Simulation summary

| Crystal | Symmetry | Case | Method | Remark | Result |
|---|---|---|---|---|---|
| monoclinic GaAlFe$_2$K$_2$H$_{12}$ | C2 | - | PBEsol | doubtful | directionally averaged hole effective mass (harmonic mean) 7.847 m_0 |
| trigonal Na$_2$SnF$_6$ (sodium hexafluorostannate(IV)) | P$\bar{3}$1m | - | MS-B86bl | - | E$_f$ -2.57 eV/atom |
| tetragonal LiNaFr$_2$Se$_2$ | P$\bar{4}$m2 | -1.5% uniaxial strain along [100] | PBEsol | - | V/N 31.4 A^3/atom |
| rhombohedral In$_2$Ga$_5$P$_4$Sb$_3$ | R3m | - | PBEsol | - | V/N 25.1 A^3/atom |